According to DFT (r2SCAN), MoWN₂ in P6̄m2 has a computed band gap Eg of 0.0 eV.

At the hybrid DFT (HSE06) level, Mg2NH in R-3m shows a computed band gap Eg of 2.1 eV.